DFT results

diamond cubic Si in Fd-3m, interstitial Os, charge 0, spin 1, about Td symmetry, nucleus: Os with 10 Si at 2.45 to 2.72 Å, part of the defect and with the most spin; DD-PBE0 on HSE06 geometries; spin density integrated over the atom's Voronoi cell 0.704 electrons